Simulation summary

At the DFT (PBEsol) level, NaCdPS4 (I-4) shows a harmonic average of the effective mass of holes over crystal directions of 1.593 m_e, a Voigt–Reuss–Hill shear modulus of 3.42 GPa, a Young's modulus E in the Hill approximation of 9.80 GPa, a second-order elastic constant C11 of 36.24 GPa and a second-order elastic constant C12 of 18.07 GPa.
At the TASK level, NaSbTe2 (P4mm) (remark: doubtful: the gap is so narrow that the bands may be inverted) shows a harmonic average of the effective mass of holes over crystal directions of 0.053 m_e.
At the MGGAC level, Al2Ga2SbAs3 (Pmm2) shows a harmonic average of the effective mass of holes over crystal directions of 0.259 m_e.
According to r2SCAN meta-GGA, HgSnS (P3m1) (remark: doubtful: the gap is so narrow that the bands may be inverted) has a harmonic average of the effective mass of holes over crystal directions of 0.436 m_e.
According to DFT-LDA, MgScGaS4 (Imma) (remark: doubtful: the gap is so narrow that the bands may be inverted) has a harmonic average of the effective mass of holes over crystal directions of 0.395 m_e.
At the PBEsol+D3(BJ) level, InGa2Te2Se (Cm) shows a harmonic average of the effective mass of holes over crystal directions of 0.538 m_e.
At the r2SCAN meta-GGA level, BaSO4 (I41/amd) (remark: doubtful) shows a harmonic average of the effective mass of holes over crystal directions of 5.482 m_e.
According to TASK, Ga3AlP3Sb (Amm2) has a harmonic average of the effective mass of holes over crystal directions of 0.246 m_e.
According to mBEEF, ScNaTe2 (R3m) (remark: doubtful) has a harmonic average of the effective mass of holes over crystal directions of 0.368 m_e.
At the optB88-vdW level, CaZn3SSe3 (P3m1) shows a harmonic average of the effective mass of holes over crystal directions of 0.569 m_e.
Experimentally, CuGaS2 (phase not stated) has a hole mass of 0.69 m_e (average). At the DFT (PBEsol) level, CuAu-ordered CuGaS2 shows a harmonic average of the effective mass of holes over crystal directions of 0.288 m_e, a Voigt–Reuss–Hill shear modulus of 37.35 GPa, a Young's modulus E in the Hill approximation of 98.23 GPa, a second-order elastic constant C11 of 148.6 GPa and a second-order elastic constant C12 of 44.18 GPa.
At the MS1 level, Ga3B2P5 (Imm2) shows a harmonic average of the effective mass of holes over crystal directions of 0.379 m_e.
At the r2SCAN meta-GGA level, MgGa4P4S (R3m) shows a harmonic average of the effective mass of holes over crystal directions of 0.293 m_e.
At the r2SCAN+rVV10 level, In3TeS2 (C2/m) shows a harmonic average of the effective mass of holes over crystal directions of 0.285 m_e and an energy of mixing ΔE_mix (reference states: InTe and InS, both in space group R-3m) of 12.86 meV atom⁻¹.
At the DFT (PBEsol) level, GaAl2B2N5 (R3m) shows a harmonic average of the effective mass of holes over crystal directions of 0.895 m_e, a Voigt–Reuss–Hill shear modulus of 117.0 GPa, a Young's modulus E in the Hill approximation of 301.3 GPa, a second-order elastic constant C11 of 376.7 GPa and a second-order elastic constant C12 of 194.3 GPa.
According to TASK, MgSn3O4 (Pmm2) has a harmonic average of the effective mass of holes over crystal directions of 0.657 m_e.
According to EV93, Y2S2Se (Immm) has a harmonic average of the effective mass of holes over crystal directions of 0.771 m_e.
At the PBEsol+D3(BJ) level, CsSbSTe (R3m) shows a harmonic average of the effective mass of holes over crystal directions of 0.554 m_e.
According to DFT (PBEsol), Li2CdSiTe4 (I-42m) (remark: doubtful) has a harmonic average of the effective mass of holes over crystal directions of 0.372 m_e.
At the r2SCAN meta-GGA level, SrMg2SbBi (P3m1) shows a harmonic average of the effective mass of holes over crystal directions of 0.220 m_e, a Voigt–Reuss–Hill shear modulus of 27.33 GPa, a Young's modulus E in the Hill approximation of 66.61 GPa, a second-order elastic constant C11 of 78.36 GPa and a second-order elastic constant C12 of 23.95 GPa.
According to r2SCAN+rVV10, Ca4CdTe5 (I4/mmm) has a harmonic average of the effective mass of holes over crystal directions of 0.422 m_e.
At the DFT (PBEsol) level, RuAsP (Pmn21) (remark: doubtful) shows a harmonic average of the effective mass of holes over crystal directions of 0.310 m_e.
According to rVV10, Cu2Bi2O2SSe (P4mm) (remark: doubtful) has a harmonic average of the effective mass of holes over crystal directions of 0.678 m_e.
According to r2SCAN meta-GGA, LaYNb2O8 (I-4) (remark: doubtful) has a harmonic average of the effective mass of holes over crystal directions of 1.959 m_e.